{"compound": "PX-phase PTO", "method": "HSEsol", "theoretical bandgap energy [eV]": 3.45}
{"compound": "CaLaAuSSe2", "space_group": "Cmcm", "system": "at 4 GPa", "method": "HSE06", "theoretical bandgap energy [eV]": 1.97}